Computed values

crystal & symmetry & case & functional & remark & result \\
\hline
CaCo$_3$V$_4$O$_{12}$ & Im-3, cubic & - & LDA & - & density of states within about 0.4 eV of the Fermi energy 0.997 states/eV per atom; near-E$_F$ spin polarization -42.02 %; largest on-site spin moment 1.565 μ_B \\
Pb$_4$SnS$_3$Se$_2$ & Cm, monoclinic & point defect Cl$_{Se}$ (next to 6 Pb), substituted fraction x = 1/6 & r2SCAN & - & theoretical largest gap near E$_F$ 0.426 eV; theoretical energy of the lowest unoccupied state relative to the highest occupied state 0.000 eV \\
TaSn$_2$S$_2$Se$_4$ & C2/m, monoclinic & - & r²SCAN+D3(BJ) & - & lattice constant a 13.84 Å; b lattice parameter 3.643 Å; c lattice constant 8.939 Å; D$_{calc}$ 6.045 g/cm^3; average nearest-neighbour interatomic distance 2.579 Å; conventional-cell β 103.3 degrees \\
LaScC & Pmmn & - & r²SCAN+SOC & - & density of states within about 0.2 eV of the Fermi energy 0.846 states/eV per atom \\
Mg$_2$Ni$_3$B & R-3m, rhombohedral & neutral point defect B$_{Ni}$, 24-atom simulation cell & r2SCAN & - & mean outward displacement of first-shell atoms from the defect site -0.026 Å; greatest distance moved by any host atom 0.242 Å \\
Hg2SeTe & I-42d & (110) surface, 9.0 Å film & PBEsol & - & theoretical band gap 0.62 eV \\
NiTeS & P3m1, trigonal & - & LDA & - & density of states within about 0.2 eV of the Fermi energy 0.460 states/eV per atom; mean Fermi velocity ⟨v$_F$⟩ 5.022 10⁵ m/s \\
ZrNb$_2$N & P4/nmm, tetragonal & (101) slab, film thickness 9.4 Å & MS-B86bl & - & theoretical band gap 0.00 eV \\
Ta2Te3 & P21/m & - & r²SCAN+D3(BJ)+SOC & - & density of states within about 0.2 eV of the Fermi energy 0.330 states/eV per atom \\
TiNb2 & I4/mmm & Zr substituting for Ti, 1 in 9 & r²SCAN+SOC & - & density of states within about 0.4 eV of the Fermi energy 1.496 states/eV per atom \\
NbMo & Pm-3m, cubic & (110) slab, film thickness 9.0 Å & WC & - & workfunction 4.12 eV \\
SrMg$_5$O$_6$ & C2/m, monoclinic & - & r2SCAN & - & harmonic mean of the directional hole effective masses 0.949 m₀ \\
MgCu9In2 & C2/m & neutral Cu vacancy (site 1 of 3), 36-atom cell, from the pure elements & PBEsol & - & E$_{form}$ 0.58 eV \\
Al$_5$P$_2$As$_2$Sb & Cm, monoclinic & (010) slab, film thickness 8.0 Å & HSE12s & doubtful: it includes the strain energy of another functional's geometry & surface energy γ 0.81 J m⁻² \\
W$_2$MoVSe$_8$ & Pmm2, orthorhombic & neutral point defect Va$_{Se}$ (site 4 of 4), 24-atom simulation cell & HSE06 & doubtful: the cells may be in different spin or electronic states, so their differences needn't come from the stated change & density of states within about 0.4 eV of the Fermi energy 0.098 states/eV per atom \\
Sr6SiSn2 & P31m & neutral Sn vacancy, 27-atom cell, from the pure elements & mBEEF & doubtful: it includes the strain energy of another functional's geometry & E$_{form}$ 2.64 eV \\
Ba$_2$TaAs$_3$ & Cmcm, orthorhombic & (100) slab, film thickness 12.8 Å & HSE06 & doubtful & density of states within about 0.2 eV of the Fermi energy 0.248 states/eV per atom \\
Mg$_4$Y$_3$Cu$_2$ & C2/m, monoclinic & - & PBEsol & - & formation enthalpy -0.08 eV/atom \\
Co$_3$NiCu$_4$ & P3m1, trigonal & - & r2SCAN & - & density of states within about 0.4 eV of the Fermi energy 0.690 states/eV per atom; near-E$_F$ spin polarization -58.69 %; largest on-site spin moment 1.950 μ_B \\
GaAlSeS & P-3m1, trigonal & - & r2SCAN & - & electron effective mass 0.54 m₀ \\
Y$_3$PAs$_2$ & C2/m, monoclinic & - & r2SCAN & - & theoretical band gap 0.00 eV \\
CdPo & F-43m, cubic & (110) slab, film thickness 9.5 Å & r²SCAN+D3(BJ) & - & ionization energy 5.10 eV \\
CuAl2-type FeGe$_2$ & - & point defect Os$_{Fe}$, substituted fraction x = 1/8 & r2SCAN & - & density of states within about 0.4 eV of the Fermi energy 0.401 states/eV per atom; near-E$_F$ spin polarization -8.13 %; net spin magnetization integrated over the cell 12.57 μ_B; largest on-site spin moment 2.185 μ_B \\
PdAg5Sn2 & P3m1 & Li substituting for Ag (site 3 of 5), 20% Li & HISS & - & density of states within about 0.4 eV of the Fermi energy 0.269 states/eV per atom \\